Sc4SiTe3 (I4/mmm) / DFT (PBEsol) / lowest zone-centre optic mode frequency (negative when imaginary) 50.32 cm⁻¹
InSnSb (R3m) / DFT (PBEsol) / lowest zone-centre optic mode frequency (negative when imaginary) 45.95 cm⁻¹